[r²SCAN+rVV10] SiOCN glass (H atomic fraction 11%, model stoichiometry Si40O40N18C10H14), reaction Si-N + HBr → Si-Br + H-N of one molecule with one Si-N bond, at one 1.69 Å bond picked for a low transition state, with the attacked Si bonded to 2 O and 2 N, and the leaving N to 1 H and 2 Si at angles of 117° and 135° to the bond, at the transition state (remark: the glass is a bond-switching model; the highest of 2 saddles; the attacked bond doesn't fully break): atoms-in-molecules (AIM) charge on the Si undergoing attack = 3.11 e, leaving N Bader charge = -1.73 e, Bader charge on the Br atom of the molecule = -0.69 e, q_Bader(transferred H) = 0.44 e